PBEsol ΔSCF on r2SCAN+rVV10 geometries run on clean Mo(110), surface Mo atom (bonded to 10 Mo, and to Al of the adsorbate; 0.1 Å below the adsorbate-free surface's top heavy atom; one of 2 alike) beside the adsorbed product of the step AlMe3 → AlMe2* + Me*, surface coverage 0.89 nm⁻² (remark: its lab check passed, but had no case like this; the product may have lower forms) finished: Mo 3d5/2 core-level binding energy relative to EF (calibrated against one experimental peak) = 227.50 eV, Mo 3d5/2 BE shift from the substrate signal = -0.40 eV